Calculated properties

Zn2CdHgS4 (space group P-42m) by PBE -> electron effective mass 0.11 m_e
CdAsSe3 (space group R-3) by rVV10 -> shear modulus (Hill average) 14.20 GPa, Young's modulus (Hill average) 36.92 GPa, elastic constant C11 72.41 GPa, elastic constant C12 29.90 GPa, elastic constant C13 15.76 GPa, elastic constant C33 34.42 GPa
MgHg4Te5 (space group I-4m2), (100) surface, 4.6 Å film by PET-MAD-S 1.6 (machine-learned potential) -> surface energy 0.19 J/m2
orthorhombic O5Ta2 (010) surface (space group Pmmn, #59), slab thickness = 19.7 Å by optB86b-vdW -> ionization potential 5.78 eV
trigonal AlN2Sc (space group P3m1, #156) by PBEsol -> lattice constant a 3.327 Å, lattice constant c 5.118 Å, density 3.383 g/cm³, mean distance to the nearest neighbour 1.940 Å, mean distance from Sc to its 4 nearest neighbours 2.049 Å
In4GaSb3As2 (space group Cm) by WC (remark: doubtful: it includes the strain energy of another functional's geometry) -> formation energy -0.12 eV/atom
Al2H2O3S, neutral V_Al (4-fold site) in a sheet, supercell of 32 atoms by PBE+D3(BJ) -> electron affinity 5.59 eV
trigonal AlGaIn2N4 (11-20) surface (space group P3m1, #156), slab thickness = 5.1 Å by HSE06@PBE -> ionization potential 6.02 eV